According to DFT (r2SCAN), a Zn atom (bonded to 5 O at 1.98 to 2.34 Å) in a-InGaZnO₄ model prepared by cooling at 270 K/ps (no defects, quench #5) (remark: such values missed their lab check; a learned potential made the glass) has a ⁶⁷Zn quadrupole coupling C_Q (eQV_zz/h) of -22.8 MHz and a η (EFG) of 0.71.